[r²SCAN] NbS₂ (niobium disulfide) (No. 187), arsenic substituting for sulfur (site 3 of 4), 1 in 24 (remark: doubtful: it includes the strain energy of another functional's geometry): energy of substitution = 2.1 eV
[BEEF-vdW] YMnPt₆ (No. 123), iron substituting for platinum (next to 8 Pt and 4 Y), 1 in 24 (remark: doubtful: it includes the strain energy of another functional's geometry): energy of substitution = 1.2 eV
[MACE-MPA-0 (machine-learned potential)] Ba₂MgB₂O₆ (No. 166), selenium substituting for oxygen, 1 in 24: energy of substitution = 4.6 eV
[r²SCAN] Ca₂GaAl₂ (No. 12), zinc substituting for gallium, 1 in 6: energy of substitution = 0.5 eV
[r²SCAN] SrBiNO₅ (No. 1), antimony substituting for bismuth, 1 in 4: energy of substitution = -0.4 eV
[PBEsol] MgCdHg₃S₅ (No. 160), bromine substituting for sulfur (next to 1 Cd and 3 Hg), 1 in 20 (remark: doubtful): energy of substitution = 0.0 eV
[r²SCAN+D3(BJ)-ATM] Cs₅CuO₂Te (No. 123), mercury substituting for copper, 1 in 4 (remark: doubtful: it includes the strain energy of another functional's geometry): energy of substitution = 1.4 eV
[HSE06] luzonite (Cu₃AsS₄), magnesium substituting for copper (site 1 of 2), 1 in 15 (remark: doubtful: it includes the strain energy of another functional's geometry): energy of substitution = -1.1 eV
[PBEsol] BaNb₂O₆ (barium metaniobate) (No. 55), ruthenium substituting for niobium, 1 in 8: energy of substitution = 7.0 eV
[r²SCAN] ZrTaC₂ (No. 156), lead substituting for tantalum (site 2 of 3), 1 in 9: energy of substitution = 7.8 eV
[r²SCAN] Nb2WTiSi4 (Pmm2), Ta substituting for W, 1 in 4: energy of substitution = -0.6 eV
[SevenNet-l3i5 (machine-learned potential)] NpB₂C (No. 166), sulfur substituting for boron, 1 in 12: energy of substitution = 1.0 eV